First-principles data

## diamond (carbon), +3.6% shear deformation between [110] and [001]
GW (G0W0@PBE) results
computed band gap: 5.3 eV
experiment: unstrained C (diamond, Fd-3m): band gap = 5.5 eV (298 K)

## strontium mercury telluride SrHgTe₂ [R-3m]
DFT-PBEsol results
remark: doubtful: the gap is so narrow that the bands may be crossed or inverted
computed band gap: 0.0 eV

## KTaO3 [Pm-3m], +1.5% uniaxial strain along [110]
GW (G0W0@PBE) results
computed band gap: 3.3 eV
experiment: KTaO3 (Pm-3m): band gap = 3.6 eV (n-type)

## ZnAl₂Se₂Te₂ [C2]
HSE06@PBE results
computed band gap: 2.2 eV

## 2H-AuAlO₂
DFT-HSE06 results
computed band gap: 1.7 eV

## SiGe [R-3m], -2% biaxial strain in the (0001) plane
DFT-HSE06 results
computed band gap: 0.8 eV
experiment: Si0.5Ge0.5 (alloy, amorphous): optical gap = 1.43 eV (film, hydrogenated a-Si,Ge:H, about 50 at.% Ge, magnetron sputtered, Tauc plot)

## tungsten molybdenum sulfide WMoS₄, two-dimensional (2D) nanosheet
HSEsol results
remark: doubtful: the step to a band edge, which was taken from another method's bands, may not hold here
computed band gap: 0.3 eV

## Cu₄Br₃Cl [Pm-3m]
revPBE results
remark: doubtful: so small a gap may close between the k-points
computed band gap: 0.1 eV

## RuCuAl [I4mm]
DFT-PBEsol results
computed band gap: 0.0 eV

## tungsten molybdenum oxide W₃MoO₁₂ [I4mm]
RPBE results
computed band gap: 0.3 eV

## Bi2O2Se [I4/mmm], -4.5% uniaxial strain along [001]
HSE06@PBE results
computed band gap: 0.9 eV

## beryllium cadmium mercury telluride BeCd₂HgTe₄ [Pm], +1.5% biaxial (010) strain at constant perpendicular cell length
PBE0@PBE results
computed band gap: 1.8 eV

## zirconium tin sulfide ZrSn₃S₈ [Pm], fixed TiSn₃S₈ cell
DFT-r2SCAN results
computed band gap: 0.4 eV

## MgCdS2 [P3m1]
HSE06@PBE results
computed band gap: 2.8 eV

## Mo₄SSe₇ [Cm], +1.6% [010] uniaxial strain
HSE06@PBE results
remark: doubtful: the step to a band edge, which was taken from another method's bands, may not hold here
computed band gap: 1.2 eV

## hexagonal lanthanum(III) oxide [P-3m1]
DFT (LDA) results
computed band gap: 3.8 eV
experiment: band gap = 5.9 eV